Computed values

zincblende GeSi, oxygen substituting for germanium, ordered host, q = 0, O relaxes off-site to an interstitial-like position next to a vacancy, n_def = 1 × 10²⁰ cm⁻³ by r2SCAN + T-matrix and Boltzmann transport (remark: this method missed its lab check; the real, disordered material conducts heat much less well) => mean defect-induced phonon scattering rate at 0.5 THz 0.077 ns⁻¹, mean defect-induced phonon scattering rate at 1 THz 1.6 ns⁻¹, mean defect-induced phonon scattering rate at 1.5 THz 16 ns⁻¹, mean defect-induced phonon scattering rate at 2 THz 110 ns⁻¹, mean defect-induced phonon scattering rate at 3 THz 75 ns⁻¹, mean defect-induced phonon scattering rate at 4 THz 110 ns⁻¹
hydrogenated amorphous silicon nitride (SiN:H) with 20% H (modelled as Si44N62H26), one triplet O2 molecule, at one cell's lowest site, centred 2.13 Å from the nearest atom of the undisturbed glass, closest contact O to H 2.15 Å, at rest by r2SCAN+rVV10 (remark: the glass is a bond-switching model; the search can miss sites where the gas takes an electron or reacts) => highest harmonic vibrational wavenumber of the guest in the rigid glass 1570 cm-1, harmonic vibrational frequency of the guest's 2nd highest mode with the glass atoms frozen 170 cm-1, ω_harm of the guest (3rd highest mode, fixed host) 160 cm-1, 4th highest guest harmonic frequency in the frozen-host approximation 140 cm-1, 5th highest guest harmonic frequency in the frozen-host approximation 110 cm-1, 6th highest guest harmonic frequency in the frozen-host approximation 90 cm-1